Simulation summary

Within HSE06, CdGaAlTe4 (space group I-4) is found to have a calculated direct band gap of 2.07 eV and a mass density of 5.19 g cm⁻³.

Y2Au2Cd (space group P4/mbm) was studied in r2SCAN, where its magnetic moment per atom equals 0.00 μB per atom.

Os4GeSi3 (space group R3) was studied in r2SCAN, where its average volume per atom equals 13.8 Å³/atom.

Rb2YbBeI6 (space group Cmc2_1) was studied in r2SCAN, where its ΔHf equals -1.39 eV per atom.

Na2MgSn5 (space group I-42d) was studied in r2SCAN, where its average volume per atom equals 30.2 Å³/atom.

LiCaCeIr3 (space group R3m) was studied in PBEsol, where its ωln equals 7.6 meV, its intrinsic London penetration depth equals 100 nm, its ξ_clean equals 126 nm, its Fermi-surface variation of the superconducting energy gap Δ equals 65 % and its product λ⟨ω²⟩ of EPC constant and mean square phonon frequency equals 79 meV².

ZrSiSb (space group Pnma) was studied in r2SCAN, where its mass density equals 6.48 g cm⁻³, its energy relative to competing phases equals 59 meV atom⁻¹, its cohesive energy equals 4.90 eV per atom and its DOS(EF) equals 0.37 per eV per atom.

In experiments on NaSH (R-3m), the formation enthalpy is -238.9 kJ/mol (298.15 K). NaSH (sodium hydrogen sulfide) (space group R3m) was studied in HSE06+D3, where its ΔHf equals -0.82 eV per atom.